DFT results

C in Fd-3m, Zn on C's site, net spin 3 μB at charge +1 and 2 μB at charge 0
functional: DFT-r2SCAN
remark: the spin is unsure; such energies were too low in their lab check
vertical photoluminescence energy for electron capture at charge +1: 3.69 eV
vertical optical transition energy for electron ionization at q = 0: 3.97 eV
vertical photoluminescence energy for hole capture at charge 0: 0.39 eV
vertical photoionization energy for hole emission from charge state +1: 0.67 eV

ordered Hf₀.₅Zr₀.₅O₂ in Pc, defect pair of a gallium atom occupying a hafnium lattice site and a missing oxygen atom (GaHf–VO), O position, neighbour shell 2 Hf + 1 Zr averaging 2.11 Å, spin moment 1 μB at q = 0, 0 μB at q = -1
functional: DFT-HSE06
remark: one charge is never the lowest (negative U); the host also self-traps holes; such energies were too low in their lab check
vertical photoluminescence energy for hole capture at charge -1: 1.62 eV
vertical photoionization energy for hole emission from charge state 0: 4.93 eV